Computed values

When F substituting for O in amorphous Al2O3 sandwiched between Ru(0001) electrodes (in amorphous Al2O3, 4.3 Å from the outermost electrode layer at interface 1, site with 3 Al nearest neighbours, areal density 10.5×10¹³ cm⁻²) is calculated with r2SCAN (remark: one site in one model; another charge is nearly as low), the number of Bader electrons that the electrode gains from the defect is 0.50, the Bader charge of the F atom is -0.92 e and the length of the F atom's shortest bond, to Al is 1.850 Å. When Y_Hf in the TiN(001)/m-HfO2(010)/TiN(001) stack with 7.5 excess O per nm² (distance to the outermost electrode plane 3.1 Å, interface 1, in HfO2 (monoclinic), coordination 7 O, sheet density 9.4×10¹³ cm⁻²) is calculated with HSE06 (remark: one site in one model), the number of Bader electrons that the electrode gains from the defect is -0.32 and the Bader charge of the Y atom is 2.25 e. When Nb occupying one Hf site in a monoclinic HfO2(010) stack with Mo(110) top and bottom electrodes and extra O at an areal density of 5.6 nm⁻² (distance to the outermost electrode plane 10.5 Å, interface 2, in HfO2 (monoclinic), coordination 7 O, sheet density 9.4×10¹³ cm⁻²) is calculated with r2SCAN (remark: one site in one model; a level is partly filled, so the charge isn't a whole one), the number of Bader electrons that the electrode gains from the defect is 0.04 and the Bader charge of the Nb atom is 2.55 e.